{"compound": "ZnFeO3", "space_group": "R3", "system": "double counting: following, kelvin: 600", "method": "PBEsol+DMFT at 600 K", "magnetic-ion PDOS normalized to the total DOS at the poorer DMFT gap edge (0 when the gap is absent or determined by a wide band) [%]": 13}
{"compound": "cubic CrTc", "space_group": "Pm-3m", "method": "r2SCAN", "largest atomic magnetic moment [μB]": 1.33, "spontaneous magnetization [T]": 0.39, "magnitude of the spin polarization at the Fermi level [%]": 69, "ferromagnetic stabilization energy relative to the lowest competing magnetic order [meV per magnetic atom]": 53}
{"compound": "tetragonal NaPd₄P₂", "space_group": "P4/nmm", "method": "r²SCAN+rVV10", "calculated electronic band gap [eV]": 0.00}
{"compound": "orthorhombic ScZrGe₃", "space_group": "Pmmn", "method": "r2SCAN", "calculated electronic band gap [eV]": 0.00}